Crystal & Symmetry & Functional & Result \\
\hline
beta-NaCaAlF₆ & - & DFT-r2SCAN & electrons per atom (filled shells, Al 3p) 0.5; band centre from the valence band top (filled shells, Al 3p) -2.62 eV; electrons per atom (filled shells, F 2p) 5.7; band centre from the valence band top (filled shells, F 2p) -1.28 eV \\
Ti₄Co₅In & P4/mmm & DFT-r2SCAN & electrons per atom (filled shells, Ti 3d) 2.9; band centre from the Fermi level (filled shells, Ti 3d) -2.34 eV; electrons per atom (filled shells, Co 3d) 7.8; band centre from the Fermi level (filled shells, Co 3d) -2.44 eV; electrons per atom (filled shells, In 5s) 1.1; band centre from the Fermi level (filled shells, In 5s) -6.60 eV \\
RbK₂PuF₆ & P2₁/c & r²SCAN+U & electrons per atom (filled shells, Rb 4p) 6.0; band centre from the valence band top (filled shells, Rb 4p) -11.15 eV; electrons per atom (filled shells, K 3p) 6.0; band centre from the valence band top (filled shells, K 3p) -13.91 eV; electrons per atom (filled shells, Pu 6d) 0.9; band centre from the valence band top (filled shells, Pu 6d) -5.62 eV \\
Ba₁₀Bi₃Sb₃ & P6̄2m & r²SCAN+rVV10 & electrons per atom (filled shells, Ba 5p) 6.0; band centre from the valence band top (filled shells, Ba 5p) -14.23 eV; electrons per atom (filled shells, Bi 6s) 1.8; band centre from the valence band top (filled shells, Bi 6s) -10.11 eV; electrons per atom (filled shells, Bi 6p) 4.9; band centre from the valence band top (filled shells, Bi 6p) -1.63 eV \\
Hf₄C₂BiTe & P6̄m2 & DFT-r2SCAN & electrons per atom (filled shells, Hf 5d) 3.0; electrons per atom (filled shells, C 2p) 3.4; band centre from the Fermi level (filled shells, C 2p) -3.90 eV; electrons per atom (filled shells, Bi 6s) 1.7; band centre from the Fermi level (filled shells, Bi 6s) -11.76 eV; electrons per atom (filled shells, Bi 6p) 3.5 \\
K₄Zn₂SnSi & Amm2 & DFT-r2SCAN & electrons per atom (filled shells, K 3p) 6.0; band centre from the valence band top (filled shells, K 3p) -15.33 eV; electrons per atom (filled shells, Zn 3d) 10; band centre from the valence band top (filled shells, Zn 3d) -7.20 eV; electrons per atom (filled shells, Sn 5s) 1.7; band centre from the valence band top (filled shells, Sn 5s) -6.59 eV \\
CsScMo₂O₈ & P3̄m1 & DFT-r2SCAN & electrons per atom (filled shells, O 2p) 4.8; band centre from the valence band top (filled shells, O 2p) -1.66 eV \\
NiMnTeO6 & P42nm & r²SCAN+U & electrons per atom (filled shells, Te 5p) 1.2; band centre from the valence band top (filled shells, Te 5p) -6.21 eV; electrons per atom (filled shells, O 2p) 5.0; band centre from the valence band top (filled shells, O 2p) -3.34 eV \\
Cs₂AgScI₆ & Fm3̄m & r²SCAN+rVV10 & electrons per atom (filled shells, Cs 5p) 6.0; band centre from the valence band top (filled shells, Cs 5p) -7.52 eV; electrons per atom (filled shells, Ag 4d) 9.9; band centre from the valence band top (filled shells, Ag 4d) -2.77 eV; electrons per atom (filled shells, Sc 3d) 1.6; electrons per atom (filled shells, I 5p) 5.5 \\
Fr2Cd2Te2S & C2/m & r²SCAN+rVV10 & electrons per atom (filled shells, Cd 4d) 10; band centre from the valence band top (filled shells, Cd 4d) -8.09 eV; electrons per atom (filled shells, Te 5s) 1.9; band centre from the valence band top (filled shells, Te 5s) -10.29 eV; electrons per atom (filled shells, Te 5p) 5.1; band centre from the valence band top (filled shells, Te 5p) -1.47 eV \\
Hf₂PdGa & P4/mmm & DFT-r2SCAN & electrons per atom (filled shells, Ga 4p) 2.3; band centre from the Fermi level (filled shells, Ga 4p) -3.10 eV \\
LaIrZnAl & R3m & DFT-r2SCAN & electrons per atom (filled shells, La 5d) 2.2; band centre from the Fermi level (filled shells, La 5d) -2.34 eV; electrons per atom (filled shells, La 4f) 0.2; band centre from the Fermi level (filled shells, La 4f) -1.70 eV; electrons per atom (filled shells, Ir 5d) 8.3; band centre from the Fermi level (filled shells, Ir 5d) -2.68 eV \\
Ba₃Bi₅ & Fdd2 & r²SCAN+rVV10 & electrons per atom (filled shells, Ba 5p) 6.0; band centre from the Fermi level (filled shells, Ba 5p) -14.12 eV; electrons per atom (filled shells, Bi 6s) 1.9; band centre from the Fermi level (filled shells, Bi 6s) -10.70 eV; electrons per atom (filled shells, Bi 6p) 3.9; band centre from the Fermi level (filled shells, Bi 6p) -2.26 eV \\
C₈H₁₄K₂O₁₂ & P2₁/c & r²SCAN+rVV10 & electrons per atom (filled shells, K 3p) 6.0; band centre from the valence band top (filled shells, K 3p) -10.58 eV; electrons per atom (filled shells, H 1s) 0.5; band centre from the valence band top (filled shells, H 1s) -5.79 eV; electrons per atom (filled shells, C 2p) 2.3; band centre from the valence band top (filled shells, C 2p) -4.72 eV \\
Zr(SO4)2·4H2O & Fddd & r²SCAN+rVV10 & electrons per atom (filled shells, O 2p) 4.9; band centre from the valence band top (filled shells, O 2p) -3.25 eV \\
Tl₄PuS₄ & C2/m & r²SCAN+rVV10 & electrons per atom (filled shells, Tl 6s) 1.8; band centre from the valence band top (filled shells, Tl 6s) -4.38 eV; electrons per atom (filled shells, Tl 6p) 1.0; electrons per atom (filled shells, Pu 6d) 2.3; electrons per atom (filled shells, Pu 5f) 5.0; band centre from the valence band top (filled shells, Pu 5f) -1.47 eV \\
C₄H₅ON₂I & P1̄ & r²SCAN+rVV10 & electrons per atom (filled shells, C 2p) 2.6; band centre from the valence band top (filled shells, C 2p) -5.30 eV; electrons per atom (filled shells, H 1s) 0.6; band centre from the valence band top (filled shells, H 1s) -6.09 eV; electrons per atom (filled shells, O 2p) 4.0; band centre from the valence band top (filled shells, O 2p) -5.65 eV \\
C24H10Cr2F4O10P2 & P-1 & r²SCAN+rVV10 & electrons per atom (filled shells, P 3p) 2.7; band centre from the valence band top (filled shells, P 3p) -4.06 eV; electrons per atom (filled shells, O 2p) 4.4; band centre from the valence band top (filled shells, O 2p) -6.07 eV; electrons per atom (filled shells, F 2p) 5.1; band centre from the valence band top (filled shells, F 2p) -6.34 eV \\
CsFe₂P₅O₁₆ & Pc & r²SCAN+U & electrons per atom (filled shells, O 2p) 5.0; band centre from the valence band top (filled shells, O 2p) -3.01 eV \\
Ti₂Ni₂Ga & P4/mbm & DFT-r2SCAN & electrons per atom (filled shells, Ga 4p) 2.6; band centre from the Fermi level (filled shells, Ga 4p) -3.19 eV \\
Ca₂Rh₄Ga₃Ge & P4̄m2 & DFT-r2SCAN & electrons per atom (filled shells, Ge 4s) 1.4; band centre from the Fermi level (filled shells, Ge 4s) -9.18 eV; electrons per atom (filled shells, Ge 4p) 2.8; band centre from the Fermi level (filled shells, Ge 4p) -3.60 eV \\
Ca₂PtSn & P2₁/m & DFT-r2SCAN & electrons per atom (filled shells, Pt 5d) 9.4; band centre from the Fermi level (filled shells, Pt 5d) -2.88 eV; electrons per atom (filled shells, Sn 5s) 1.6; band centre from the Fermi level (filled shells, Sn 5s) -7.44 eV; electrons per atom (filled shells, Sn 5p) 3.8; band centre from the Fermi level (filled shells, Sn 5p) -1.99 eV \\
Ba4InO2 & Ima2 & r²SCAN+rVV10 & electrons per atom (filled shells, O 2p) 5.3; band centre from the Fermi level (filled shells, O 2p) -3.70 eV \\
ScTiAg & Cmcm & DFT-r2SCAN & electrons per atom (filled shells, Sc 3d) 1.9; band centre from the Fermi level (filled shells, Sc 3d) -1.44 eV; electrons per atom (filled shells, Ti 3d) 2.9; band centre from the Fermi level (filled shells, Ti 3d) -0.98 eV; electrons per atom (filled shells, Ag 4d) 9.7; band centre from the Fermi level (filled shells, Ag 4d) -5.38 eV \\
Sc₄GaAsTe₂ & P2/m & DFT-r2SCAN & electrons per atom (filled shells, As 4s) 1.6; band centre from the Fermi level (filled shells, As 4s) -11.15 eV; electrons per atom (filled shells, As 4p) 4.1; band centre from the Fermi level (filled shells, As 4p) -3.02 eV; electrons per atom (filled shells, Te 5s) 1.7; band centre from the Fermi level (filled shells, Te 5s) -12.10 eV \\
ScHfPdAu & F-43m & DFT-r2SCAN & electrons per atom (filled shells, Sc 3d) 1.8; band centre from the Fermi level (filled shells, Sc 3d) -2.53 eV; electrons per atom (filled shells, Hf 5d) 3.0; band centre from the Fermi level (filled shells, Hf 5d) -2.70 eV; electrons per atom (filled shells, Pd 4d) 9.2; band centre from the Fermi level (filled shells, Pd 4d) -3.66 eV \\
NbPdPt & Imm2 & DFT-r2SCAN & electrons per atom (filled shells, Nb 4d) 4.1; band centre from the Fermi level (filled shells, Nb 4d) -2.75 eV; electrons per atom (filled shells, Pd 4d) 9.2; band centre from the Fermi level (filled shells, Pd 4d) -3.41 eV; electrons per atom (filled shells, Pt 5d) 8.9; band centre from the Fermi level (filled shells, Pt 5d) -3.76 eV \\
Y₄AgZn₃ & P4/mmm & DFT-r2SCAN & electrons per atom (filled shells, Y 4d) 2.4; band centre from the Fermi level (filled shells, Y 4d) -1.77 eV; electrons per atom (filled shells, Ag 4d) 9.7; band centre from the Fermi level (filled shells, Ag 4d) -5.27 eV; electrons per atom (filled shells, Zn 3d) 9.9; band centre from the Fermi level (filled shells, Zn 3d) -7.20 eV \\
TaRhGe & F4̄3m & DFT-r2SCAN & electrons per atom (filled shells, Ta 5d) 3.8; band centre from the valence band top (filled shells, Ta 5d) -2.05 eV; electrons per atom (filled shells, Rh 4d) 8.2; band centre from the valence band top (filled shells, Rh 4d) -3.10 eV; electrons per atom (filled shells, Ge 4s) 1.4; band centre from the valence band top (filled shells, Ge 4s) -8.65 eV \\
SrCaMn₂O₆ & Pmc2₁ & r²SCAN+U & electrons per atom (filled shells, Mn 3d) 4.8; band centre from the valence band top (filled shells, Mn 3d) -4.06 eV; electrons per atom (filled shells, O 2p) 5.1; band centre from the valence band top (filled shells, O 2p) -2.31 eV \\
LaY5Al4 & P4/mmm & DFT-r2SCAN & electrons per atom (filled shells, La 5d) 2.5; band centre from the Fermi level (filled shells, La 5d) -0.94 eV; electrons per atom (filled shells, La 4f) 0.1; band centre from the Fermi level (filled shells, La 4f) -0.51 eV; electrons per atom (filled shells, Y 4d) 2.1; band centre from the Fermi level (filled shells, Y 4d) -1.87 eV \\
SrFeAl9 & P63/mmc & DFT-r2SCAN & electrons per atom (filled shells, Fe 3d) 7.3; band centre from the Fermi level (filled shells, Fe 3d) -1.57 eV; electrons per atom (filled shells, Al 3p) 2.2; band centre from the Fermi level (filled shells, Al 3p) -3.57 eV \\